Calculated properties

bilayer of GaSe-type GaInS2 (S-In-Ga-S from the bottom) on SnSe2 in AbC AbbA stacking, sites lettered from the bottom, anions in capitals, strained to a common lattice; optB86b-vdW (remark: not checked against measurements; sensitive to the choice of valence shells); d_int (distance between the layers' facing atomic planes) 2.996 angstrom